Computed values

* reaction CH2C(C)CHO* + O* → CH2C(C)CO* + OH* on the Ru(10-15) surface: rev-vdW-DF2 (remark: not checked against measurements) ΔE of reaction with adsorbates at infinite separation 0.24 eV
* otherwise Cl-covered Si(001) with a (2×1) reconstruction, reaction GeH2(g) → GeH2* (addition to dangling bonds; the Ge atom bridges the two sites) at the two atoms of one dimer (bare Ge and bare Ge), 2.36 nm² supercell: ωB97M-V//r2SCAN+rVV10 with a CCSD(T) cluster correction (remark: not checked against measurements) energy change on going from the separated reactants to the product -2.83 eV